| Formula | Space group | Functional | Result |
|---|---|---|---|
| niobium molybdenum silicide (NbMoSi4) | P4/mmm, tetragonal | r2SCAN | phonon-limited in-plane resistivity ρab at 300 K 14.08 μΩ-cm; e-ph resistivity at 300 K (I ∥ c) 43.77 μΩ-cm; dimensionless electron–phonon coupling λel-ph 0.215; average distance an electron travels between collisions at 300 K 12.70 nm |
| CaPtAsN | P4/nmm, tetragonal | PBEsol | formation energy per atom -0.59 eV atom⁻¹ |